Computed values

ordered Cs0.5Rb0.5N3 (space group P4/mcc)
functional: r2SCAN
density: 3.10 g/cm³
energy above competing phases: 3 meV/atom
cohesive energy: 3.96 eV/atom

AlInSr (space group Pnma)
functional: PBE
density: 4.58 g/cm³
energy above competing phases: 18 meV/atom
cohesive energy: 2.80 eV/atom
states at Fermi level: 0.30 per eV per atom

demicheleite-(Cl) (BiSCl)
functional: r2SCAN+rVV10
density: 5.81 g/cm³
energy above competing phases: 14 meV/atom
cohesive energy: 3.13 eV/atom
observed: density 6.04 g/cm³ (298 K, X-ray)

ReSi (space group P213)
functional: r2SCAN
density: 13.13 g/cm³
cohesive energy: 6.40 eV/atom
states at Fermi level: 0.617 per eV per atom
observed: density 13.04 g/cm³ (X-ray)

Na2CaSiS4 (space group Pc)
functional: r2SCAN+rVV10
density: 2.30 g/cm³
cohesive energy: 4.16 eV/atom

Ag4TeS7 (space group R3)
functional: PBEsol
density: 5.41 g/cm³
states at Fermi level: 0.47 per eV per atom

HfZnF6 (space group R-3)
functional: r2SCAN
density: 5.12 g/cm³
energy above competing phases: 10 meV/atom
cohesive energy: 5.15 eV/atom

MnNaSb (space group Cmcm)
functional: r2SCAN+rVV10
density: 4.63 g/cm³
cohesive energy: 2.89 eV/atom
observed: MnNaSb (Cu2Sb type, P4/nmm): density 4.39 g/cm³ (measured density)